Ba5V4O15 [P-3m1] / PET-MAD-S 1.6+D3(BJ) (machine-learned potential) / K0: 116 GPa
HgZn2Te3 [Imm2] / LDA / K0: 52 GPa
Mo6AlGe [Pm-3] / LDA / K0: 259 GPa
BaPtZnGa2 [I-4m2] / PET-MAD-S 1.6 (machine-learned potential) / K0: 47 GPa
TaMo2 [Fd-3m] / SOGGA / K0: 256 GPa
Ta4Al3 [P6/mmm] / PBEsol / K0: 181 GPa
Rh3Si [P4/mmm] / HSE06 (remark: doubtful) / K0: 236 GPa
Ir2Si3 [P-3m1] / LDA / K0: 229 GPa
CuNiIn3 [P3m1] / PBEsol / K0: 97 GPa
GaAl3P2Sb2 [P-4m2] / PBEsol / K0: 68 GPa
KIn3Br4 [Cmmm] / MACE-MPA-0 (machine-learned potential) / K0: 18 GPa
TiRuIrIn [F-43m] / PBEsol / K0: 227 GPa